We ran LDA on wurtzite ZnO with Mg on 16.7% of the cation sites (stress-free, one quasi-random Zn40Mg8O48 cell, lowest unconstrained path found for polarization reversal in 48 formula units) (remark: not checked against measurements) and found that its ferroelectric switching barrier is 62.9 meV per formula unit.
We ran PBEsol on Y-doped wurtzite Ga0.75Sc0.25N with Y on 4.17% of cation sites (stress-free, one quasi-random Ga34Sc12Y2N48 cell, lowest unconstrained path found for polarization reversal in 48 formula units) (remark: not checked against measurements) and found that its ferroelectric switching barrier is 79.8 meV per formula unit.
When Mg-doped wurtzite ZnO with Mg on 33.3% of cation sites ((0001) film at -2% biaxial strain, one quasi-random Zn32Mg16O48 cell, uniform polarization reversal through the layered hexagonal structure) is calculated with r2SCAN+rVV10 (remark: not checked against measurements), the ferroelectric switching barrier is 325.1 meV per formula unit and the energy difference between the reversed and initial states at fixed dopant positions is -0.1 meV per formula unit.
We ran r2SCAN+rVV10 on In-doped wurtzite Ga0.75Sc0.25N with In on 16.7% of cation sites (stress-free, one quasi-random Ga28Sc12In8N48 cell, uniform polarization reversal through the layered hexagonal structure) (remark: not checked against measurements) and found that its ferroelectric switching barrier is 242.9 meV per formula unit, its energy difference between the reversed and initial states at fixed dopant positions is 1.7 meV per formula unit and its switched charge density along c divided by two (P_s) is 117.4 μC cm⁻².
We ran HSE06 on r2SCAN+rVV10 geometries on Hf0.5Zr0.5O2:Ga (Pca2₁, 6.25% cation-site substitution, 1.56% of O sites vacant for charge balance) ((111) film at +1% biaxial strain, one quasi-random Hf15Zr15Ga2O63 cell, uniform polarization reversal with the polar and spacer layers swapping roles) (remark: not checked against measurements) and found that its ferroelectric switching barrier is 39.6 meV per formula unit.
When Mg-doped wurtzite ZnO with Mg on 8.33% of cation sites (stress-free, one quasi-random Zn44Mg4O48 cell, uniform polarization reversal through the layered hexagonal structure) is calculated with r2SCAN+rVV10 (remark: not checked against measurements), the ferroelectric switching barrier is 92.0 meV per formula unit and the energy difference between the reversed and initial states at fixed dopant positions is 0.0 meV per formula unit.
We ran PBEsol on wz-Al0.67Sc0.33N with Si and compensating vacancies on 6.25% and 2.08% of the cation lattice sites, respectively (stress-free, one quasi-random Al28Sc16Si3N48 cell, lowest unconstrained path found for polarization reversal in 48 formula units) (remark: not checked against measurements) and found that its ferroelectric switching barrier is 55.9 meV per formula unit.
When wurtzite Al0.75Sc0.25N with In on 4.17% of the cation sites (stress-free, one quasi-random Al34Sc12In2N48 cell, lowest unconstrained path found for polarization reversal in 48 formula units) is calculated with r2SCAN+rVV10 (remark: not checked against measurements), the ferroelectric switching barrier is 76.2 meV per formula unit.
We ran r2SCAN on Pca2_1 ZrO2:(La,Ge) with 6.25% La and 3.12% Ge on the cation sublattice and 1.56% charge-compensating V_O on the O sublattice (stress-free, one quasi-random Zr29La2GeO63 cell, uniform polarization reversal with oxygen crossing the cation planes, through Pbcm) (remark: not checked against measurements) and found that its ferroelectric switching barrier is 138.7 meV per formula unit, its energy difference between the reversed and initial states at fixed dopant positions is 13.7 meV per formula unit and its switched charge density along c divided by two (P_s) is 73.8 μC cm⁻².
When Hf0.5Zr0.5O2:La (Pca2₁, 6.25% cation-site substitution, 1.56% of O sites vacant for charge balance) ((111) film at +2% biaxial strain, one quasi-random Hf15Zr15La2O63 cell, uniform polarization reversal through the tetragonal structure) is calculated with r2SCAN+rVV10 (remark: not checked against measurements; the tetragonal structure is distorted), the ferroelectric switching barrier is 42.7 meV per formula unit, the energy difference between the reversed and initial states at fixed dopant positions is 33.9 meV per formula unit, the switched charge density along c divided by two (P_s) is 41.8 μC cm⁻² and the out-of-plane P_s is 23.8 μC cm⁻².
When HfO2 (polar orthorhombic, No. 29) doped with Lu and Nb on 3.12% and 3.12% of the cation sites respectively (stress-free, one quasi-random Hf30LuNbO64 cell, uniform polarization reversal with the polar and spacer layers swapping roles) is calculated with LDA (remark: not checked against measurements; another path to the same state is lower), the ferroelectric switching barrier is 130.7 meV per formula unit.
We ran r2SCAN+rVV10 on Sc-doped wurtzite GaN with Sc on 33.3% of cation sites ((0001) film at -1% biaxial strain, one quasi-random Ga32Sc16N48 cell, lowest unconstrained path found for polarization reversal in 48 formula units) (remark: not checked against measurements) and found that its ferroelectric switching barrier is 90.3 meV per formula unit.
We ran LDA on Y-doped wurtzite AlN with Y on 16.7% of cation sites ((0001) film at -1% biaxial strain, one quasi-random Al40Y8N48 cell, lowest unconstrained path found for polarization reversal in 48 formula units) (remark: not checked against measurements) and found that its ferroelectric switching barrier is 64.4 meV per formula unit.
We ran PBEsol on wurtzite Al0.75Sc0.25N with Ca on 6.25% of the cation sites and compensating vacancies on 2.08% of the N sites (stress-free, one quasi-random Al33Sc12Ca3N47 cell, uniform polarization reversal through the layered hexagonal structure) (remark: not checked against measurements) and found that its ferroelectric switching barrier is 59.8 meV per formula unit, its energy difference between the reversed and initial states at fixed dopant positions is 15.4 meV per formula unit and its switched charge density along c divided by two (P_s) is 99.8 μC cm⁻².
When wurtzite AlN with Ca on 8.33% of the cation sites and Si on 8.33% of the cation sites ((0001) film at +3% biaxial strain, one quasi-random Al40Ca4Si4N48 cell, uniform polarization reversal through the layered hexagonal structure) is calculated with HSE06 on r2SCAN+rVV10 geometries (remark: not checked against measurements), the ferroelectric switching barrier is 252.5 meV per formula unit.
When Nb- and N-doped o-Hf0.5Zr0.5O2 (Pca2₁), Nb on 12.5% of cation sites and N on 6.25% of anion sites (stress-free, one quasi-random Hf14Zr14Nb4O60N4 cell, lowest unconstrained path found for polarization reversal in 32 formula units) is calculated with r2SCAN+rVV10 (remark: not checked against measurements), the ferroelectric switching barrier is 50.3 meV per formula unit.
When ZrO2:Al (Pca2₁, 12.5% cation-site substitution, 3.12% of O sites vacant for charge balance) (stress-free, one quasi-random Zr28Al4O62 cell, lowest unconstrained path found for polarization reversal in 32 formula units) is calculated with r2SCAN+rVV10 (remark: not checked against measurements; the polar phase is strongly distorted), the ferroelectric switching barrier is 91.0 meV per formula unit.
When B4-type AlN with 16.7% of its cation sites occupied by La, columnar dopant ordering along the c axis (stress-free, Al40La8N48 cell, lowest unconstrained path found for polarization reversal in 48 formula units) is calculated with PBEsol (remark: not checked against measurements), the ferroelectric switching barrier is 81.8 meV per formula unit.
When HfO2 (polar orthorhombic, No. 29) doped with La and Ta on 6.25% and 6.25% of the cation sites respectively (stress-free, one quasi-random Hf28La2Ta2O64 cell, lowest unconstrained path found for polarization reversal in 32 formula units) is calculated with HSE06 on r2SCAN+rVV10 geometries (remark: not checked against measurements; the saddle is unconfirmed), the ferroelectric switching barrier is 33.6 meV per formula unit.
We ran r2SCAN+rVV10 on polar orthorhombic (Pca21) HfO2 with Ca on 3.12% of the cation sites and compensating vacancies on 1.56% of the O sites ((001) film at +3% biaxial strain, one quasi-random Hf31CaO63 cell, uniform polarization reversal with oxygen crossing the cation planes, through Pbcm) (remark: not checked against measurements) and found that its ferroelectric switching barrier is 170.7 meV per formula unit, its energy difference between the reversed and initial states at fixed dopant positions is 0.0 meV per formula unit and its switched charge density along c divided by two (P_s) is 72.1 μC cm⁻².
When ZrO2 (polar orthorhombic, No. 29) doped with Gd and Nb on 3.12% and 3.12% of the cation sites respectively (stress-free, one quasi-random Zr30GdNbO64 cell, uniform polarization reversal through the tetragonal structure) is calculated with PBEsol (remark: not checked against measurements), the ferroelectric switching barrier is 36.5 meV per formula unit, the energy difference between the reversed and initial states at fixed dopant positions is -2.2 meV per formula unit and the switched charge density along c divided by two (P_s) is 54.1 μC cm⁻².
We ran PBEsol on B-doped wurtzite AlN with B on 12.5% of cation sites (stress-free, one quasi-random Al42B6N48 cell, uniform polarization reversal through the layered hexagonal structure) (remark: not checked against measurements) and found that its ferroelectric switching barrier is 268.4 meV per formula unit and its energy difference between the reversed and initial states at fixed dopant positions is 0.1 meV per formula unit.
When La-doped wurtzite Al0.67Sc0.33N with La on 8.33% of cation sites ((0001) film at -2% biaxial strain, one quasi-random Al28Sc16La4N48 cell, uniform polarization reversal through the layered hexagonal structure) is calculated with r2SCAN+rVV10 (remark: not checked against measurements), the ferroelectric switching barrier is 432.7 meV per formula unit, the energy difference between the reversed and initial states at fixed dopant positions is 12.1 meV per formula unit and the switched charge density along c divided by two (P_s) is 116.1 μC cm⁻².
When Hf0.5Zr0.5O2:Mg (Pca2₁, 6.25% cation-site substitution, 3.12% of O sites vacant for charge balance) (stress-free, one quasi-random Hf15Zr15Mg2O62 cell, uniform polarization reversal through the tetragonal structure) is calculated with r2SCAN (remark: not checked against measurements; the tetragonal structure is distorted), the ferroelectric switching barrier is 34.2 meV per formula unit, the energy difference between the reversed and initial states at fixed dopant positions is 5.2 meV per formula unit and the switched charge density along c divided by two (P_s) is 44.4 μC cm⁻².